Relaxed structures from a DFT study of these cases:
- B on Si's site with added H near the interface of Si3N4 on Si(001)
- B on Si's site near the interface of Si3N4 on Si(001)

They can include metastable forms and reference structures, such as a clean host or a free molecule. Learned potentials proposed many of the starting structures, and made any amorphous part.

A periodic cell (BH19N72Si162), relaxed in r2SCAN:
254
Lattice="11.5491 0 0 0 11.5491 0 0.5542 0.4135 28.1478" pbc="T T T"
N 6.865 3.53 0.032
Si 6.567 8.947 0.04
N 11.407 5.026 0.092
N 6.562 10.636 0.124
H 0.11 5.991 0.269
N 4.039 3.937 0.466
N 4.159 0.218 0.573
Si 9.718 0.456 0.8
Si 9.926 4.556 0.977
Si 9.723 8.469 0.969
Si 2.481 3.461 1.145
Si 5.642 3.799 1.216
Si 2.55 11.518 1.237
Si 2.81 7.725 1.33
Si 5.648 11.411 1.412
Si 5.208 7.833 1.543
Si 9.965 2.368 2.22
Si 2.12 5.665 2.349
Si 9.767 6.388 2.376
Si 5.88 5.809 2.511
Si 9.629 10.203 2.486
Si 5.988 1.916 2.579
Si 2.157 9.637 2.58
Si 2.263 1.805 2.705
Si 5.711 9.675 2.931
Si 8.031 2.162 3.728
Si 0.176 6.056 3.71
Si 0.195 2.147 3.793
Si 7.868 6.051 3.774
Si 0.091 9.88 3.776
Si 3.96 5.772 3.893
Si 7.819 9.847 3.955
Si 4.14 1.93 4.057
Si 3.834 9.733 4.223
Si 0.17 4.107 5.118
Si 7.919 4.079 5.12
Si 0.153 0.223 5.201
Si 7.882 0.269 5.229
Si 0.15 7.924 5.159
Si 7.84 7.886 5.246
Si 4.037 3.926 5.305
Si 3.937 7.7 5.325
Si 3.994 0.122 5.497
Si 9.813 4.059 6.526
Si 9.794 0.179 6.608
Si 2.052 4.031 6.568
Si 6.008 4.03 6.566
Si 2.01 7.847 6.625
Si 5.919 7.838 6.606
Si 9.786 7.859 6.573
Si 2.002 0.201 6.693
Si 6.001 0.186 6.689
Si 9.788 2.15 7.926
Si 5.963 2.146 7.986
Si 2.025 2.153 7.99
Si 2.041 5.929 7.969
Si 5.953 5.93 7.965
Si 9.782 5.942 7.955
Si 2.054 9.77 7.985
Si 5.958 9.756 7.98
Si 9.776 9.775 7.969
Si 7.887 2.149 9.335
Si 3.992 2.154 9.3
Si 11.669 2.15 9.348
Si 7.855 5.934 9.341
Si 11.692 5.937 9.341
Si 3.997 5.956 9.295
Si 4.009 9.776 9.315
Si 11.696 9.741 9.355
Si 7.853 9.753 9.367
Si 4.023 0.189 10.604
Si 7.836 0.2 10.645
Si 11.677 0.175 10.624
Si 3.998 4.066 10.688
Si 11.674 4.06 10.74
Si 4.008 7.847 10.705
Si 7.854 7.82 10.748
Si 7.828 4.048 10.753
Si 11.714 7.818 10.757
Si 2.089 11.699 11.93
Si 5.904 0.275 12.006
Si 9.766 11.669 11.975
Si 5.867 4.038 12.117
Si 2.091 4.122 12.071
Si 9.763 4.073 12.102
Si 2.113 7.83 12.126
Si 5.908 7.832 12.11
Si 9.781 7.783 12.113
Si 1.921 2.098 13.204
Si 9.723 2.058 13.268
Si 5.959 9.874 13.285
Si 2.075 9.844 13.356
Si 9.781 9.756 13.361
Si 5.699 2.133 13.5
Si 2.136 5.937 13.615
Si 5.87 5.916 13.561
Si 9.787 5.921 13.602
H 3.057 2.265 14.37
Si 7.778 2.02 14.546
Si 11.635 2.018 14.615
Si 4.048 10.059 14.599
Si 7.85 9.742 14.682
Si 11.696 9.774 14.717
Si 7.798 5.846 14.928
B 4.24 2.158 14.992
Si 11.753 5.927 14.989
Si 4.031 5.89 15.112
Si 7.857 11.718 15.936
Si 4.119 8.215 15.96
Si 11.653 11.712 16.032
Si 4.046 0.42 16.064
Si 7.887 3.743 16.086
Si 11.739 3.798 16.102
Si 7.768 7.87 16.15
Si 11.841 7.978 16.252
Si 4.054 3.646 16.462
H 9.613 9.788 17.132
Si 9.695 0.68 17.288
Si 9.819 3.156 17.28
Si 9.74 8.3 17.31
Si 2.034 0.255 17.383
Si 2.375 8.68 17.391
Si 6.024 11.708 17.383
Si 5.899 8.531 17.46
Si 6.195 3.208 17.645
Si 1.857 3.294 17.716
N 6.038 10.136 18.174
N 2.14 10.256 18.239
N 6.307 1.544 18.461
N 1.642 1.637 18.476
N 2.786 7.433 18.543
N 5.669 7.38 18.741
H 6.394 6.669 18.791
N 9.829 3.998 18.869
N 6.67 4.335 18.943
N 1.371 4.516 18.924
H 11.598 7.178 18.899
H 6.757 10.101 18.907
N 4.042 5.098 19.434
Si 4.195 6.83 19.404
N 11.152 9.892 19.429
Si 9.946 11.157 19.403
Si 1.371 7.332 19.534
Si 9.841 8.715 19.613
Si 8.248 4.067 19.666
Si 11.361 4.247 19.747
Si 1.269 10.153 19.775
Si 0.802 1.367 20.043
N 8.77 10.078 20.126
N 10.689 0.869 20.232
Si 6.441 1.684 20.216
Si 5.392 4.302 20.185
Si 2.495 4.89 20.255
H 10.068 1.65 20.41
N 1.652 8.735 20.539
N 7.849 2.619 20.61
N 5.13 2.704 20.699
N 0.528 2.926 20.651
N 1.764 6.33 20.81
N 1.615 11.535 20.798
H 4.022 10.249 20.869
N 9.317 7.76 20.984
H 6.145 8.658 21.039
N 8.415 5.049 21.081
N 4.174 7.173 21.182
N 10.975 5.066 21.26
N 6.014 0.56 21.505
Si 2.595 7.726 21.524
H 6.536 5.796 21.603
Si 8.368 9.215 21.598
N 5.802 5.102 21.666
Si 9.618 6.149 21.677
N 6.641 9.217 21.733
N 3.11 4.374 21.809
N 4.008 10.394 21.881
Si 11.269 3.486 22.036
Si 8.319 3.589 21.989
Si 4.905 1.795 22.152
Si 4.304 5.704 22.209
Si 2.672 11.472 22.223
Si 5.72 10.57 22.288
N 3.19 1.574 22.358
N 9.804 2.777 22.377
H 11.607 8.768 22.489
Si 2.523 3.106 22.83
H 11.038 11.567 22.798
N 11.321 7.971 23.047
N 2.424 8.079 23.111
N 0.838 3.038 23.211
N 8.98 9.536 23.231
N 9.306 6.412 23.415
N 8.007 3.804 23.702
N 5.456 2.031 23.814
Si 9.832 8.08 23.829
N 2.114 10.838 23.802
N 10.906 11.52 23.808
N 8.237 0.941 23.855
Si 9.121 2.41 23.897
N 4.232 5.945 23.915
Si 1.119 7.429 23.929
N 6.068 10.819 24
N 1.371 5.786 24.085
H 4.45 7.92 24.236
Si 9.243 11.077 24.177
Si 2.683 9.247 24.313
Si 6.602 0.879 24.441
N 3.096 3.526 24.372
H 0.607 5.272 24.516
Si 8.404 5.322 24.474
Si 2.838 5.2 24.741
N 4.316 8.819 24.689
Si 11.998 2.742 24.834
Si 0.814 11.538 24.77
N 7.055 6.296 24.884
Si 5.507 5.636 25.017
N 10.291 2.507 25.069
Si 4.479 2.792 25.066
N 1.419 8.432 25.324
Si 5.571 9.767 25.283
N 1.306 1.484 25.53
N 10.11 8.393 25.554
N 5.25 4.135 25.792
N 11.957 4.084 25.897
N 8.823 10.834 25.855
N 9.121 4.878 26.01
N 11.902 10.712 26.144
N 6.587 1.003 26.187
Si 10.317 3.719 26.247
N 3.936 1.728 26.313
N 6.995 8.836 26.281
Si 11.677 9.034 26.26
Si 6.78 7.072 26.442
Si 8.832 9.221 26.354
N 2.822 5.336 26.483
N 4.76 10.575 26.519
N 5.204 6.516 26.568
Si 2.316 1.716 26.937
Si 5.046 0.629 26.998
H 4.045 10.033 26.987
Si 8.011 11.934 27.03
Si 4.45 5.061 27.069
Si 1.424 4.575 27.155
H 10.275 3.253 27.631
Si 8.59 5.079 27.679
N 7.8 6.58 27.689
Si 12.005 11.076 27.822
N 9.041 1.327 27.901
N 2.063 3.18 27.936
H 2.981 8.321 28.048
N 11.611 9.248 28.029
N 2.044 11.883 27.993
H 7.756 2.975 28.125
H 8.394 7.309 28.074
N 8.85 8.999 28.064

A periodic cell (BH19N72Si162, charge +2), relaxed in r2SCAN:
254
Lattice="11.5491 0 0 0 11.5491 0 0.5542 0.4135 28.1478" pbc="T T T"
N 6.871 3.531 0.036
Si 6.568 8.95 0.034
N 11.423 5.014 0.11
N 6.575 10.64 0.133
H 0.097 5.993 0.249
N 4.044 3.927 0.466
N 4.165 0.215 0.578
Si 9.728 0.44 0.8
Si 9.934 4.546 0.975
Si 9.726 8.463 0.956
Si 2.487 3.449 1.14
Si 5.646 3.797 1.216
Si 2.557 11.52 1.237
Si 2.818 7.727 1.337
Si 5.655 11.411 1.413
Si 5.218 7.836 1.548
Si 9.967 2.357 2.24
Si 2.13 5.665 2.361
Si 9.772 6.384 2.389
Si 5.887 5.808 2.517
Si 9.636 10.181 2.505
Si 5.998 1.917 2.589
Si 2.162 9.633 2.595
Si 2.272 1.807 2.72
Si 5.72 9.67 2.943
Si 8.038 2.157 3.744
Si 0.186 6.044 3.711
Si 0.207 2.14 3.803
Si 7.877 6.046 3.782
Si 0.096 9.877 3.785
Si 3.971 5.766 3.901
Si 7.823 9.848 3.971
Si 4.152 1.927 4.066
Si 3.84 9.739 4.233
Si 0.179 4.106 5.136
Si 7.93 4.077 5.138
Si 0.161 0.22 5.219
Si 7.897 0.269 5.25
Si 0.159 7.917 5.17
Si 4.047 3.923 5.322
Si 3.957 7.691 5.338
Si 7.857 7.879 5.266
Si 4.006 0.118 5.515
Si 9.827 4.054 6.542
Si 9.807 0.179 6.628
Si 2.065 4.025 6.584
Si 6.023 4.025 6.58
Si 2.019 7.848 6.629
Si 5.934 7.835 6.621
Si 9.804 7.853 6.59
Si 2.011 0.202 6.706
Si 6.013 0.182 6.703
Si 9.807 2.149 7.947
Si 2.037 2.149 8.008
Si 5.972 2.14 8.001
Si 2.055 5.927 7.98
Si 5.963 5.921 7.984
Si 9.807 5.935 7.98
Si 2.066 9.769 7.993
Si 5.972 9.753 7.994
Si 9.804 9.773 7.985
Si 4.006 2.151 9.315
Si 7.902 2.15 9.341
Si 4.007 5.95 9.305
Si 4.018 9.766 9.318
Si 11.685 2.153 9.371
Si 7.876 5.931 9.352
Si 11.716 5.92 9.372
Si 7.876 9.74 9.369
Si 11.717 9.748 9.378
Si 4.012 0.174 10.604
Si 7.872 0.189 10.631
Si 11.726 0.185 10.65
Si 3.991 4.064 10.702
Si 4.01 7.841 10.708
Si 7.847 4.042 10.765
Si 11.734 4.044 10.787
Si 7.863 7.816 10.759
Si 11.731 7.819 10.765
Si 2.112 0.222 11.982
Si 5.928 0.242 11.951
Si 9.794 11.678 11.972
Si 5.876 4.033 12.106
Si 9.791 4.069 12.106
Si 2.124 7.821 12.139
Si 5.905 7.817 12.115
Si 9.795 7.782 12.121
Si 2.136 4.031 12.152
Si 9.799 2.058 13.281
Si 2.076 9.857 13.324
Si 5.965 9.865 13.269
Si 5.701 2.085 13.421
Si 9.795 9.767 13.351
Si 2.307 2.068 13.45
Si 2.136 5.919 13.615
Si 5.871 5.899 13.575
Si 9.796 5.918 13.601
Si 7.787 2.015 14.505
Si 11.78 2.013 14.57
Si 4.043 10.087 14.574
B 4.012 2.012 14.653
Si 7.852 9.745 14.669
Si 11.712 9.783 14.711
Si 7.801 5.853 14.929
Si 11.76 5.925 14.995
Si 4.018 5.994 15.136
H 3.984 3.15 15.309
Si 7.855 11.725 15.907
Si 4.005 0.465 15.995
Si 4.115 8.273 15.957
Si 11.631 11.736 16.009
Si 7.867 3.736 16.055
Si 11.71 3.781 16.074
Si 7.771 7.88 16.141
Si 11.83 7.987 16.239
Si 3.991 4.027 16.891
H 9.6 9.8 17.125
Si 9.68 0.679 17.285
Si 9.794 3.148 17.279
Si 9.736 8.314 17.31
Si 5.994 11.741 17.345
Si 2.012 0.265 17.373
Si 5.894 8.558 17.447
Si 2.358 8.699 17.382
Si 6.212 3.213 17.655
Si 1.761 3.303 17.742
N 6.018 10.172 18.136
N 2.122 10.272 18.23
N 6.295 1.556 18.442
N 1.612 1.645 18.472
N 2.769 7.434 18.517
N 5.647 7.403 18.72
N 9.808 4 18.864
N 6.671 4.339 18.939
N 1.315 4.535 18.927
H 6.422 6.764 18.871
H 11.582 7.189 18.881
H 6.691 10.153 18.912
N 4.016 5.074 19.34
Si 4.177 6.838 19.376
N 11.14 9.897 19.426
Si 9.93 11.158 19.405
Si 1.354 7.339 19.518
Si 9.828 8.719 19.616
Si 8.24 4.071 19.675
Si 11.322 4.252 19.761
Si 1.255 10.161 19.774
Si 0.782 1.369 20.054
N 8.757 10.081 20.126
N 10.671 0.875 20.226
Si 6.434 1.68 20.212
Si 5.379 4.289 20.164
Si 2.459 4.892 20.243
H 10.048 1.652 20.422
N 1.65 8.739 20.521
N 7.837 2.62 20.61
N 5.113 2.696 20.678
N 0.516 2.932 20.654
N 1.747 6.335 20.793
N 1.602 11.54 20.796
H 4.02 10.261 20.861
N 9.303 7.761 20.982
H 6.134 8.656 21.04
N 8.401 5.049 21.088
N 4.155 7.149 21.149
N 10.958 5.069 21.269
N 6.006 0.557 21.495
Si 2.584 7.727 21.509
N 5.778 5.106 21.627
H 6.524 5.787 21.566
Si 8.358 9.215 21.602
Si 9.604 6.153 21.683
N 6.631 9.214 21.734
N 3.106 4.375 21.78
N 4 10.393 21.874
Si 11.259 3.489 22.045
Si 8.311 3.586 21.994
Si 4.897 1.79 22.145
Si 4.292 5.701 22.2
Si 2.665 11.472 22.222
N 3.183 1.575 22.348
Si 5.712 10.568 22.288
N 9.796 2.773 22.378
H 11.602 8.775 22.493
Si 2.517 3.106 22.818
H 11.039 11.563 22.8
N 11.318 7.969 23.038
N 2.426 8.075 23.098
N 0.835 3.042 23.213
N 8.976 9.536 23.232
N 9.301 6.415 23.417
N 8.001 3.806 23.705
N 5.453 2.027 23.805
Si 9.831 8.081 23.827
N 2.111 10.836 23.798
N 10.906 11.52 23.81
N 8.235 0.939 23.854
Si 9.115 2.409 23.901
N 4.233 5.941 23.904
Si 1.118 7.424 23.918
N 6.063 10.819 23.999
N 1.371 5.781 24.077
H 4.451 7.919 24.236
Si 9.242 11.077 24.174
Si 2.682 9.243 24.304
Si 6.601 0.877 24.437
N 3.099 3.526 24.356
H 0.606 5.269 24.503
Si 8.399 5.326 24.474
Si 2.837 5.197 24.737
N 4.313 8.819 24.686
Si 11.995 2.74 24.837
Si 0.815 11.535 24.769
N 7.052 6.3 24.885
Si 5.505 5.636 25.013
N 10.286 2.508 25.072
Si 4.479 2.791 25.057
N 1.419 8.426 25.313
Si 5.567 9.767 25.282
N 1.305 1.482 25.531
N 10.112 8.391 25.553
N 5.25 4.132 25.786
N 11.954 4.08 25.904
N 8.827 10.835 25.857
N 9.12 4.886 26.011
N 11.911 10.706 26.145
N 6.592 1.002 26.187
Si 10.312 3.723 26.245
N 3.938 1.728 26.311
N 6.995 8.838 26.286
Si 11.68 9.027 26.251
Si 8.834 9.221 26.35
Si 6.776 7.072 26.443
N 2.823 5.326 26.48
N 4.766 10.572 26.528
N 5.2 6.513 26.569
Si 2.319 1.711 26.933
Si 5.049 0.63 26.995
H 4.038 10.037 26.982
Si 8.018 11.934 27.026
Si 4.452 5.053 27.064
Si 1.428 4.568 27.156
H 10.249 3.266 27.636
Si 8.589 5.085 27.676
N 7.793 6.582 27.697
Si 12.016 11.06 27.821
N 9.052 1.318 27.911
N 2.067 3.174 27.939
N 11.618 9.235 28.026
N 2.047 11.882 28.001
H 7.754 2.975 28.115
H 8.392 7.311 28.075
H 2.985 8.316 28.056
N 8.854 9 28.064

A periodic cell (BH19N72Si162, charge +2), relaxed in r2SCAN:
254
Lattice="11.5491 0 0 0 11.5491 0 0.5542 0.4135 28.1478" pbc="T T T"
N 6.871 3.534 0.03
Si 6.572 8.953 0.037
N 11.421 5.019 0.1
N 6.575 10.644 0.128
H 0.099 5.996 0.248
N 4.046 3.931 0.458
N 4.167 0.221 0.571
Si 9.728 0.445 0.798
Si 9.937 4.548 0.974
Si 9.731 8.465 0.957
Si 2.489 3.456 1.137
Si 5.647 3.8 1.212
Si 2.559 11.525 1.235
Si 2.818 7.729 1.335
Si 5.656 11.416 1.411
Si 5.218 7.837 1.546
Si 9.97 2.36 2.238
Si 2.132 5.667 2.358
Si 9.774 6.385 2.386
Si 5.888 5.809 2.515
Si 9.637 10.186 2.5
Si 5.998 1.92 2.587
Si 2.163 9.637 2.591
Si 2.274 1.811 2.716
Si 5.721 9.674 2.939
Si 8.04 2.156 3.743
Si 0.188 6.043 3.71
Si 0.209 2.139 3.803
Si 7.879 6.044 3.779
Si 0.096 9.878 3.783
Si 3.972 5.766 3.9
Si 7.825 9.847 3.968
Si 4.152 1.926 4.065
Si 3.841 9.739 4.23
Si 0.18 4.105 5.135
Si 7.931 4.077 5.137
Si 0.162 0.219 5.219
Si 0.16 7.915 5.166
Si 7.898 0.266 5.25
Si 4.047 3.923 5.322
Si 3.957 7.691 5.335
Si 7.856 7.877 5.262
Si 4.006 0.117 5.514
Si 9.828 4.053 6.542
Si 9.808 0.175 6.631
Si 2.065 4.023 6.584
Si 6.024 4.023 6.58
Si 2.018 7.843 6.627
Si 5.934 7.831 6.618
Si 9.804 7.847 6.584
Si 2.012 0.198 6.707
Si 6.013 0.179 6.703
Si 9.807 2.149 7.949
Si 2.037 2.146 8.009
Si 5.971 2.138 8.001
Si 2.055 5.925 7.982
Si 5.962 5.919 7.985
Si 9.806 5.934 7.981
Si 5.971 9.747 7.994
Si 2.065 9.763 7.993
Si 9.804 9.761 7.983
Si 4.006 2.149 9.317
Si 7.9 2.15 9.342
Si 4.006 5.945 9.308
Si 4.016 9.755 9.317
Si 11.685 2.153 9.372
Si 7.875 5.929 9.354
Si 11.716 5.918 9.373
Si 7.877 9.727 9.367
Si 11.714 9.734 9.377
Si 4.01 0.165 10.596
Si 7.877 0.179 10.617
Si 11.72 0.176 10.639
Si 3.989 4.061 10.707
Si 4.008 7.832 10.716
Si 7.841 4.043 10.77
Si 11.736 4.045 10.791
Si 7.856 7.808 10.771
Si 11.736 7.81 10.776
Si 5.936 0.228 11.929
Si 2.102 0.212 11.964
Si 9.793 11.679 11.968
Si 5.872 4.028 12.115
Si 9.789 4.069 12.105
Si 5.895 7.8 12.134
Si 9.793 7.779 12.125
Si 2.135 4.026 12.161
Si 2.13 7.806 12.159
Si 9.796 2.059 13.281
Si 9.794 9.769 13.348
Si 2.08 9.856 13.32
Si 5.96 9.863 13.263
Si 2.32 2.046 13.426
Si 5.686 2.058 13.392
Si 5.848 5.884 13.613
Si 9.792 5.915 13.606
Si 2.151 5.904 13.652
Si 7.772 2.018 14.488
Si 11.791 2.014 14.553
B 4.014 2.058 14.617
Si 4.042 10.12 14.574
Si 7.849 9.751 14.662
Si 11.713 9.79 14.706
Si 7.796 5.852 14.934
Si 11.756 5.923 14.999
H 4.004 3.15 15.178
Si 4.013 5.999 15.228
Si 4.11 8.302 15.945
Si 7.853 11.734 15.897
Si 4.006 0.518 15.966
Si 11.633 11.745 16.002
Si 7.837 3.731 16.052
Si 11.718 3.775 16.07
Si 7.767 7.887 16.135
Si 11.823 7.994 16.233
H 9.592 9.811 17.13
Si 9.678 0.683 17.278
Si 9.783 3.149 17.27
Si 9.73 8.323 17.305
Si 5.987 11.762 17.332
Si 2.019 0.285 17.365
Si 3.977 4.285 17.378
Si 5.89 8.585 17.428
Si 2.351 8.722 17.365
Si 6.187 3.23 17.673
Si 1.759 3.314 17.757
N 6.019 10.194 18.127
N 2.123 10.288 18.224
N 6.302 1.563 18.445
N 1.604 1.652 18.477
N 2.761 7.443 18.502
N 5.638 7.429 18.709
N 9.801 4.001 18.862
N 1.278 4.557 18.928
H 6.435 6.837 18.922
H 11.571 7.202 18.869
H 6.707 10.178 18.889
N 6.692 4.356 18.95
N 4.01 5.061 19.232
Si 4.169 6.879 19.356
N 11.139 9.906 19.423
Si 9.928 11.167 19.399
Si 1.342 7.356 19.502
Si 9.826 8.726 19.611
Si 8.248 4.076 19.683
Si 11.3 4.257 19.763
Si 1.253 10.176 19.763
Si 0.777 1.376 20.052
N 8.757 10.087 20.125
N 10.668 0.882 20.229
Si 6.443 1.678 20.207
Si 5.406 4.282 20.157
Si 2.406 4.901 20.242
H 10.043 1.657 20.425
N 1.651 8.751 20.506
N 7.839 2.624 20.616
N 5.118 2.701 20.673
N 0.518 2.942 20.653
N 1.73 6.352 20.784
H 4.03 10.291 20.845
N 1.599 11.547 20.795
N 9.303 7.766 20.98
H 6.155 8.698 20.995
N 8.401 5.054 21.099
N 4.135 7.132 21.119
N 10.954 5.074 21.273
N 6.009 0.56 21.49
H 6.521 5.804 21.537
Si 2.573 7.74 21.498
N 5.765 5.131 21.594
Si 8.364 9.223 21.601
N 3.112 4.384 21.744
Si 9.604 6.162 21.689
N 6.634 9.217 21.73
N 4.003 10.398 21.861
Si 11.261 3.494 22.047
Si 8.318 3.588 22
Si 4.904 1.79 22.141
Si 4.284 5.708 22.19
Si 2.667 11.476 22.214
N 3.188 1.581 22.335
Si 5.715 10.571 22.286
N 9.801 2.775 22.381
H 11.602 8.791 22.5
Si 2.522 3.109 22.801
H 11.042 11.568 22.796
N 11.322 7.975 23.034
N 2.433 8.081 23.088
N 0.843 3.051 23.207
N 8.98 9.54 23.231
N 9.308 6.421 23.421
N 8.005 3.809 23.708
N 5.459 2.029 23.798
Si 9.836 8.086 23.829
N 2.118 10.842 23.791
N 10.911 11.523 23.807
N 8.24 0.942 23.852
Si 9.12 2.411 23.904
N 4.239 5.947 23.889
Si 1.124 7.431 23.912
N 6.068 10.822 23.994
N 1.38 5.787 24.061
H 4.459 7.925 24.227
Si 9.248 11.08 24.175
N 3.113 3.536 24.331
Si 2.688 9.25 24.299
Si 6.606 0.879 24.435
H 0.616 5.274 24.492
Si 8.406 5.329 24.478
Si 2.842 5.202 24.729
N 4.32 8.825 24.677
Si 12.002 2.746 24.832
Si 0.821 11.541 24.765
N 7.057 6.305 24.88
Si 4.484 2.795 25.048
Si 5.51 5.643 25.006
N 10.295 2.513 25.07
N 1.425 8.432 25.306
Si 5.573 9.77 25.28
N 1.314 1.489 25.522
N 10.118 8.398 25.551
N 5.252 4.139 25.774
N 11.962 4.091 25.892
N 8.831 10.839 25.855
N 9.126 4.888 26.012
N 11.919 10.711 26.141
N 6.594 1.006 26.182
Si 10.322 3.729 26.244
Si 11.686 9.033 26.25
N 3.942 1.736 26.303
N 6.998 8.842 26.281
Si 6.779 7.077 26.439
Si 8.838 9.226 26.351
N 2.828 5.329 26.469
N 4.764 10.579 26.517
N 5.202 6.518 26.558
Si 2.323 1.718 26.93
Si 5.051 0.635 26.99
H 4.043 10.041 26.981
Si 8.02 11.939 27.025
Si 4.456 5.057 27.058
Si 1.431 4.575 27.15
H 10.274 3.268 27.634
Si 8.591 5.087 27.678
N 7.796 6.585 27.691
Si 12.018 11.068 27.819
N 9.055 1.325 27.905
N 2.07 3.181 27.932
N 11.621 9.242 28.022
N 2.05 11.888 27.995
H 7.758 2.978 28.115
H 8.391 7.314 28.074
H 2.986 8.319 28.053
N 8.857 9.003 28.063
